At the GGA-PBEsol level, Cs2PdSe2 [Immm] shows a computed direct gap Eg,dir of 1.286 eV. At the HSE level, Al3As2Sb [I-4m2] (+0.75% biaxial strain in the (110) plane) shows a computed direct gap Eg,dir of 1.820 eV. At the GFN1-xTB (tight binding) level, Ge-III (biaxial ε∥ = +3%, (001) plane) shows a computed direct gap Eg,dir of 0.325 eV. According to HSE, Ga7P3As3Sb [R3m] has a computed direct gap Eg,dir of 0.605 eV.